First-principles data

Ir2Si (space group Fm-3m)
functional: vdW-DF3-opt1
incompressibility: 265 GPa

IrPd3Zn4 (space group P4/mmm)
functional: MACE-MPA-0 (machine-learned potential)
incompressibility: 143 GPa

Ga2InAsSb2 (space group Imm2)
functional: N12
incompressibility: 51 GPa

Y3CuAl3Ge2 (space group P-62m)
functional: DFT-PBEsol
incompressibility: 90 GPa

Ba2Au2In (space group Immm)
functional: DFT-PBEsol
incompressibility: 44 GPa

YAgZnAl2 (space group I4mm)
functional: PET-MAD-S 1.6 (machine-learned potential)
incompressibility: 84 GPa

Pb2CaMoO6 (space group C2/m)
functional: HISS
incompressibility: 102 GPa

BaSrAg2Ga6 (space group Amm2)
functional: DFT-PBEsol
incompressibility: 59 GPa